| crystal | symmetry | method | remark | mass density [g/cc] | lab value |
|---|---|---|---|---|---|
| Mn<sub>2</sub>Fe<sub>3</sub>Ti(PO<sub>4</sub>)<sub>6</sub> | P1 | r²SCAN+U | - | 3.40 | - |
| La<sub>2</sub>NiPd<sub>3</sub>Al<sub>4</sub> | P-4m2 | r²SCAN | - | 6.58 | - |
| HfFeCoIn | F-43m | r²SCAN | - | 10.9 | - |
| LaScO<sub>3</sub> (lanthanum scandium oxide) | I4/mcm | r²SCAN | - | 5.84 | LaScO3 (perovskite, Pnma): density 5.786 g/cm³ (from unit-cell volume) |
| SrNiBi<sub>2</sub> | P4/nmm | r²SCAN+rVV10 | - | 8.63 | - |
| La6Co2Ru | C2/m | r²SCAN | - | 6.67 | - |
| Zr<sub>2</sub>Ti | Cmcm | r²SCAN | - | 5.93 | - |
| Te<sub>3</sub>Se<sub>4</sub> | C2/m | r²SCAN+rVV10 | - | 5.48 | - |
| Fe<sub>3</sub>Sb<sub>4</sub>O<sub>6</sub>F<sub>6</sub> | R3m | r²SCAN+U | - | 5.04 | - |
| EuAsO<sub>4</sub> (europium orthoarsenate) | I4<sub>1</sub>/amd | r²SCAN | - | 5.85 | - |
| C<sub>4</sub>H<sub>6</sub>N<sub>10</sub> | P2<sub>1</sub>/c | r²SCAN+rVV10 | - | 1.83 | - |
| La<sub>2</sub>MgZrO<sub>6</sub> | R-3 | r²SCAN | - | 6.16 | - |
| Ti<sub>3</sub>Pd<sub>2</sub>Zn<sub>2</sub> | R-3m | r²SCAN | - | 7.69 | - |
| Sr<sub>5</sub>Al<sub>2</sub>F<sub>16</sub> | Ccce | r²SCAN | - | 4.03 | - |
| LaRu<sub>2</sub>Ga<sub>2</sub> | I4/mmm | r²SCAN | - | 8.48 | - |
| Y6ZnAl | I4/mmm | r²SCAN | - | 4.54 | - |
| Pb3O4 | P42/mbc | r²SCAN | - | 8.67 | density 9.1 g/cm³ (minium, given as specific gravity) |
| Ta<sub>8</sub>Al | I4/mmm | r²SCAN | - | 15.3 | - |
| MgFeSi4O10 | No. 130 | r²SCAN+U | - | 3.03 | - |
| NbP<sub>2</sub>O<sub>7</sub> (niobium(IV) diphosphate) | Pca2<sub>1</sub> | r²SCAN | - | 3.05 | - |
| NiPt<sub>4</sub> | I4/m | r²SCAN | - | 19.2 | - |
| Sr<sub>4</sub>RhBi | C2/c | r²SCAN | - | 4.93 | - |
| NaGa(SeO<sub>3</sub>)<sub>2</sub> | Pnma | r²SCAN | - | 4.43 | - |
| MgNbRh2 | Fm-3m | r²SCAN | elastically unstable | 8.76 | - |